First-principles data

When a Zn atom (bonded to 4 O at 1.97 to 2.09 Å) in amorphous indium zinc oxide with an atomic In:Zn ratio of 5:1 (defect-free, quenched sample 3) is calculated with r²SCAN (remark: such values missed their lab check; a learned potential made the glass), the ⁶⁷Zn quadrupolar coupling constant C_Q is -21.8 MHz and the quadrupole asymmetry parameter η is 0.84.
We ran HSE06 on r²SCAN geometries on a Zn atom (bonded to 4 O at 1.96 to 2.16 Å) in amorphous gallium zinc oxide with an atomic Ga:Zn ratio of 1:5 (defect-free, quenched sample 6) (remark: such values missed their lab check; a learned potential made the glass) and found that its ⁶⁷Zn quadrupolar coupling constant C_Q is 18.8 MHz.
We ran HSE06 on r²SCAN geometries on a Zn atom (bonded to 4 O; 3.54 Å from the defect) at interstitial H (charge +1; as a hydroxyl; nearest metals Zn at 2.4 Å, In at 2.5 Å, Zn at 2.5 Å, In at 2.6 Å and Zn at 3.0 Å) in amorphous indium zinc oxide with an atomic In:Zn ratio of 1:3 (remark: such values missed their lab check; a learned potential made the glass) and found that its ⁶⁷Zn quadrupolar coupling constant C_Q is 36.8 MHz.
When a Zn atom (bonded to 5 O at 1.93 to 2.37 Å) in amorphous oxide with a metal composition of In:Ga:Zn = 3:2:1 (defect-free, quenched sample 6) is calculated with r²SCAN (remark: such values missed their lab check; a learned potential made the glass), the ⁶⁷Zn quadrupolar coupling constant C_Q is 30.7 MHz and the quadrupole asymmetry parameter η is 0.88.